{"formula": "CoFe4Si", "sg": "P4/mmm, No. 123", "xc": "r2SCAN", "absorption of a small sphere in water (400 to 700 nm) [μm²/μm³]": 13, "absorption of a small sphere in water (700 to 1350 nm) [μm²/μm³]": 3.9}
{"formula": "In6Mg6Ba", "sg": "Immm, No. 71", "xc": "r2SCAN", "absorption of a small sphere in water (400 to 700 nm) [μm²/μm³]": 9.5, "absorption of a small sphere in water (700 to 1350 nm) [μm²/μm³]": 3.0}
{"formula": "Pt3RhY2Ge4", "sg": "P-4m2, No. 115", "xc": "r2SCAN", "absorption of a small sphere in water (400 to 700 nm) [μm²/μm³]": 19, "absorption of a small sphere in water (700 to 1350 nm) [μm²/μm³]": 6.2}
{"formula": "Ga4IrNiY2", "sg": "Amm2, No. 38", "xc": "r2SCAN", "absorption of a small sphere in water (400 to 700 nm) [μm²/μm³]": 17, "absorption of a small sphere in water (700 to 1350 nm) [μm²/μm³]": 5.7}
{"formula": "Rh2KSbAs", "sg": "I4mm, No. 107", "xc": "r2SCAN", "absorption of a small sphere in water (400 to 700 nm) [μm²/μm³]": 15, "absorption of a small sphere in water (700 to 1350 nm) [μm²/μm³]": 7.1}
{"formula": "Zr7As2P2", "sg": "Imm2, No. 44", "xc": "r2SCAN", "absorption of a small sphere in water (400 to 700 nm) [μm²/μm³]": 14, "absorption of a small sphere in water (700 to 1350 nm) [μm²/μm³]": 5.3}
{"formula": "RhCoFe2", "sg": "P4/mmm, No. 123", "xc": "r2SCAN", "absorption of a small sphere in water (400 to 700 nm) [μm²/μm³]": 11, "absorption of a small sphere in water (700 to 1350 nm) [μm²/μm³]": 6.4}
{"formula": "La6Mg5Sn", "sg": "Cmmm", "xc": "r2SCAN", "absorption of a small sphere in water (400 to 700 nm) [μm²/μm³]": 18, "absorption of a small sphere in water (700 to 1350 nm) [μm²/μm³]": 4.5}
{"formula": "Y3CBiN", "sg": "P-3m1, No. 164", "xc": "r2SCAN", "absorption of a small sphere in water (400 to 700 nm) [μm²/μm³]": 23, "absorption of a small sphere in water (700 to 1350 nm) [μm²/μm³]": 7.3}
{"formula": "MgLa5S8", "sg": "I-4, No. 82", "xc": "r2SCAN", "absorption of a small sphere in water (400 to 700 nm) [μm²/μm³]": 2.0, "absorption of a small sphere in water (700 to 1350 nm) [μm²/μm³]": 3.4}
{"formula": "CuNi2Sc2", "sg": "P4/mbm, No. 127", "xc": "r2SCAN", "absorption of a small sphere in water (400 to 700 nm) [μm²/μm³]": 17, "absorption of a small sphere in water (700 to 1350 nm) [μm²/μm³]": 5.3}
{"formula": "BaCuSn2Se4", "sg": "Cmcm", "xc": "r2SCAN+rVV10", "absorption of a small sphere in water (400 to 700 nm) [μm²/μm³]": 6.3, "absorption of a small sphere in water (700 to 1350 nm) [μm²/μm³]": 4.5}